Computed values

compound; method; remark; ΔG_ads (harmonic approximation, 200 °C, 10 Pa) [eV]; ΔG_ads (harmonic approximation, 300 °C, 10 Pa) [eV]; ΔG_ads (harmonic approximation, 400 °C, 10 Pa) [eV]
N2/Ru(10-15) adsorption system; optB88-vdW//rev-vdW-DF2; the same calculation in rev-vdW-DF2 missed its lab check on binding energies; 0.30; 0.56; 0.81